Computed values

The (110) surface of BaSrO2 (space group P4/mmm) (13.6 Å film) was studied in DFT (PBE), where its E_vac − E_CBM equals 1.10 eV. The (0001) surface of Co3Ga (space group P63/mmc) (4.0 Å film) was studied in WC, where its electron work function equals 4.71 eV. Within LAK, PtTiSSe3 (space group C2/m) (remark: doubtful: it includes the strain energy of another functional's geometry) is found to have a formation energy of -0.79 eV per atom. An ultrathin sheet of Mo2WS6 (space group Cm) (layer number N = 1) was studied in DFT (PBEsol), where its E_vac − E_CBM equals 4.11 eV. Within DFT (PBEsol), InAlMg2P2O10 (space group P21) is found to have a cell length a of 5.602 Å, a lattice constant b of 10.65 Å and a c lattice constant of 7.202 Å. ZnNiAs2Te2(100) surface (space group Pmn21) (film thickness 6.5 Å) was studied in DFT (PBE), where its computed VBM–CBM gap equals 0.00 eV. RuMoWTa (space group F-43m) was studied in DFT (PBEsol), where its cell length a equals 6.275 Å. Within AM05, an Au atom occupying a Pd lattice site in ThCr2Si2-type Pd2LaAs2 (substituted fraction x = 1/10) is found to have a D(E) averaged from about 0.4 eV below to about 0.4 eV above EF of 0.370 states/eV per atom.